Simulation summary

formula  case  method  remark  ε(+2/+1) − E_VBM, a-In2O3 [eV]
an O vacancy with 2 La in place of 2 Hf beside it near the interface of amorphous HfO2 on amorphous In2O3  1.0 Å into the amorphous HfO2 from interface 1  HISS  one site in one model; a metastable level in HSE06; involves a charge at which the stack's own anions bond to each other; the same calculation in HSE06 missed its lab check  2.39